First-principles data

SiGe5Sb8 in Pm
functional: MACE-MPA-0 (machine-learned potential)
VRH shear modulus G: 8.99 GPa
modulus of elasticity (Hill average): 23.50 GPa
Poisson's ratio (Voigt–Reuss–Hill average): 0.307
longitudinal sound velocity v<sub>l</sub> (polycrystalline): 2.530 km/s
polycrystalline transverse sound velocity: 1.335 km/s
Θ<sub>D</sub> (elastic): 139.8 K

HfCoIrSi<sub>2</sub> in Cmme
functional: PET-OMat-S (machine-learned potential)
VRH shear modulus G: 90.98 GPa
modulus of elasticity (Hill average): 236.3 GPa
Poisson's ratio (Voigt–Reuss–Hill average): 0.298
longitudinal sound velocity v<sub>l</sub> (polycrystalline): 5.342 km/s
polycrystalline transverse sound velocity: 2.863 km/s
Θ<sub>D</sub> (elastic): 390.1 K

KInBr2 in P-3m1
functional: PET-MAD-S 1.6 (machine-learned potential)
VRH shear modulus G: 7.41 GPa
modulus of elasticity (Hill average): 19.45 GPa
single-crystal elastic constant C11: 22.95 GPa
single-crystal elastic constant C12: 13.28 GPa
single-crystal elastic constant C13: 13.26 GPa
single-crystal elastic constant C33: 30.57 GPa

TiTaNbC<sub>3</sub> in P-3m1, ordering with P-3m1 symmetry, 33% of pairs unlike
functional: SevenNet-l3i5 (machine-learned potential)
VRH shear modulus G: 166.0 GPa
modulus of elasticity (Hill average): 416.2 GPa
highest phonon frequency at q = 0 for the cell used in the calculation: 670.9 cm^-1
ΔE vs. P3m1 order: 3.135 meV/atom

Li2VNbSe6 in P4/m
functional: PET-OMat-S (machine-learned potential)
VRH shear modulus G: 7.99 GPa
modulus of elasticity (Hill average): 22.90 GPa
single-crystal elastic constant C11: 65.30 GPa
single-crystal elastic constant C12: 43.01 GPa
single-crystal elastic constant C13: 48.66 GPa
single-crystal elastic constant C33: 120.5 GPa

cubic diamond (carbon)
functional: PET-OMat-S (machine-learned potential)
VRH shear modulus G: 493.2 GPa
modulus of elasticity (Hill average): 1066 GPa
ΔE (vs. R-3 phase): -820.7 meV/atom
Poisson's ratio (Voigt–Reuss–Hill average): 0.081
estimated Vickers hardness (empirical correlation): 74.47 GPa
longitudinal sound velocity v<sub>l</sub> (polycrystalline): 17.59 km/s
experimental value: shear modulus 533 GPa (diamond, polycrystal, 298 K), Young's modulus 1180 GPa (diamond), Poisson's ratio 0.07 (diamond, CVD), Knoop hardness 7000 kgf/mm², or 68.65 GPa (diamond, natural), longitudinal speed of sound 18350 m/s (diamond, 293 K)

Pt<sub>2</sub>PdNiSi<sub>4</sub> in Pm
functional: SevenNet-0 (machine-learned potential)
VRH shear modulus G: 35.04 GPa
modulus of elasticity (Hill average): 97.56 GPa

GaAlAsSb in P3m1
functional: PET-MAD-S 1.6 (machine-learned potential)
VRH shear modulus G: 32.46 GPa
modulus of elasticity (Hill average): 81.66 GPa
single-crystal elastic constant C11: 99.41 GPa
single-crystal elastic constant C12: 36.12 GPa
single-crystal elastic constant C13: 27.35 GPa
single-crystal elastic constant C33: 127.0 GPa

PdNiGe<sub>2</sub> in Pmn2<sub>1</sub>
functional: PET-OMat-S (machine-learned potential)
VRH shear modulus G: 43.08 GPa
modulus of elasticity (Hill average): 115.7 GPa

In2PAs in C2
functional: PET-MAD-S 1.6 (machine-learned potential)
VRH shear modulus G: 26.77 GPa
modulus of elasticity (Hill average): 69.92 GPa
Poisson's ratio (Voigt–Reuss–Hill average): 0.306
estimated Vickers hardness (empirical correlation): 4.043 GPa
longitudinal sound velocity v<sub>l</sub> (polycrystalline): 4.310 km/s
polycrystalline transverse sound velocity: 2.280 km/s

Ga<sub>4</sub>AlP<sub>2</sub>As<sub>3</sub> in R3m
functional: PET-OMat-S (machine-learned potential)
VRH shear modulus G: 41.72 GPa
modulus of elasticity (Hill average): 103.4 GPa
single-crystal elastic constant C11: 128.2 GPa
single-crystal elastic constant C12: 38.45 GPa
single-crystal elastic constant C13: 30.57 GPa
single-crystal elastic constant C33: 138.7 GPa

Co3Pt2Ni3 in Pm
functional: EAM (force field)
VRH shear modulus G: 58.76 GPa
modulus of elasticity (Hill average): 159.1 GPa